Within MS1, ZrSn5N8 [R-3m] is found to have a calculated direct gap E$_g$,dir of 0.732 eV.

In the lab, CaS (Fm-3m) shows a smallest direct gap of 5.3 eV. rhombohedral CaS [R3m, no. 160] was studied in GW (G0W0@r2SCAN), where its calculated direct gap E$_g$,dir equals 5.295 eV.

trigonal Al$_2$NP [P3m1, no. 156] (at 2.5 GPa) was studied in r2SCANh, where its calculated direct gap E$_g$,dir equals 0.497 eV.

Within M06-2X, Ba₂Cu₂STeSe [#8] (under biaxial strain of +1% in the (001) plane) is found to have a calculated direct gap E$_g$,dir of 4.139 eV.

RbKCa2As2 [P4mm] (on the lattice of RbKCa2P2) was studied in rSCAN, where its calculated direct gap E$_g$,dir equals 2.171 eV.

Within PBEsol, rhombohedral ordered Cd$_{0.5}$Zn$_{0.5}$Te [R3m, no. 160] is found to have a calculated direct gap E$_g$,dir of 0.725 eV.

monoclinic Ba$_2$CuAuO$_4$ [C2/m, no. 12] was studied in PBEsol, where its calculated direct gap E$_g$,dir equals 1.011 eV.

Within SCAN+rVV10, orthorhombic Sc$_3$TaO$_7$ [C222$_1$, no. 20] is found to have a calculated direct gap E$_g$,dir of 3.978 eV.

Within HSE06, trigonal GaBNP [P3m1, no. 156] (-1.5% biaxial strain in the (10-10) plane) is found to have a calculated direct gap E$_g$,dir of 1.475 eV.

rhombohedral GeSb$_2$S$_4$ [R$\bar{3}$m, no. 166] (-3% biaxial strain in the (0001) plane, other dimensions held) was studied in LDA, where its calculated direct gap E$_g$,dir equals 0.290 eV.

Within B3LYP, InSbGeTe4 [R3m] is found to have a calculated direct gap E$_g$,dir of 1.393 eV.

Within HSE06, stannite Ag$_2$CdSnSe$_4$ is found to have a calculated direct gap E$_g$,dir of 0.744 eV.

monoclinic ordered Ge$_{0.25}$Si$_{0.75}$ [P2/m, no. 10] (-1.5% biaxial strain in the (010) plane, other dimensions held) was studied in HSE06, where its calculated direct gap E$_g$,dir equals 0.674 eV, its E(ε) − E(0) equals 7.048 meV/atom and its average in-plane stress (σ$_{xx}$ + σ$_{yy}$)/2 (tensile > 0) equals -3.744 GPa.

Within PBEsol, rhombohedral CsRbK$_2$ZnSb$_2$ [R3m, no. 160] is found to have a calculated direct gap E$_g$,dir of 0.902 eV.

Within HISS, Ba2GeO4 [I4/mmm] is found to have a calculated direct gap E$_g$,dir of 5.736 eV.

cubic TiPtSi [F$\bar{4}$3m, no. 216] (+3% biaxial strain in the (110) plane, other dimensions held) was studied in PBEsol, where its calculated direct gap E$_g$,dir equals 1.467 eV.

orthorhombic Rb$_2$CdO$_2$ [Ibam, no. 72] was studied in r2SCANh, where its calculated direct gap E$_g$,dir equals 2.556 eV.

Experiment gives CuAlSe2 (chalcopyrite, I-42d) a band gap of 2.65 eV (110 K). Within HSE06, CuAu-ordered CuAlSe$_2$ [P$\bar{4}$m2, no. 115] is found to have a calculated direct gap E$_g$,dir of 1.929 eV.

orthorhombic Cd$_2$ZnS$_2$Te [Imm2, no. 44] was studied in vdW-DF2 (remark: doubtful: the gap is so narrow that the bands may be crossed or inverted), where its calculated direct gap E$_g$,dir equals 0.076 eV.

In experiments on In0.5Al0.5N (alloy, wurtzite, P63mc), the optical gap is 2.56 eV (film, sputtered on sapphire, degenerate n-type 10^20-10^21 cm-3, Burstein-Moss shifted). orthorhombic ordered In$_{0.5}$Al$_{0.5}$N [Pmc2$_1$, no. 26] (-2.4% biaxial strain in the (010) plane) was studied in HSE03, where its calculated direct gap E$_g$,dir equals 2.377 eV.

Sr2PtO4 [Cmmm] was studied in evGW0@r2SCAN, where its calculated direct gap E$_g$,dir equals 3.606 eV.

NaBeAs [P63/mmc] (on the lattice of NaBeSb) was studied in BEEF-vdW, where its calculated direct gap E$_g$,dir equals 1.098 eV.

Within HSE06, tetragonal Sc$_4$YN$_5$ [I4/m, no. 87] is found to have a calculated direct gap E$_g$,dir of 1.695 eV.

Within HSE06, LaLuNb2O8 [Cm] (+2% biaxial strain in the (001) plane) is found to have a calculated direct gap E$_g$,dir of 4.493 eV.